Simulation summary

## InGaZnO<sub>4</sub> quenched into the amorphous state at 270 K ps⁻¹, O atom (bonded to 3 Ga; 2.89 Å from the defect) at an O vacancy holding one H (charge -1; as H on metal; the missing O was bonded to 2 In and 1 Ga; nearest metals Zn at 1.5 Å, In at 1.9 Å, Zn at 2.1 Å, Zn at 2.6 Å and Ga at 3.0 Å)
LAK on r2SCAN geometries results
remark: such values missed their lab check; a learned potential made the glass; metals trap two of the electrons, and in HSE06 such forms are almost never as stable as charge +1; includes a lasting rearrangement of the glass; the sign means little, as η is near 1
quadrupole coupling C_Q of ¹⁷O: -3.80 MHz